GaAl3Sb2As2 (P-4m2, #115); HSE06 with spin-orbit coupling; ΔEg (smallest vertical gap minus band gap, HSE06 with SOC): 0.02 eV; decrease in the HSE06 bandgap on including SOC: 0.21 eV
BiOTe2 (C2, #5); HSE06 with spin-orbit coupling; ΔEg (smallest vertical gap minus band gap, HSE06 with SOC): 0.08 eV; decrease in the HSE06 bandgap on including SOC: 0.27 eV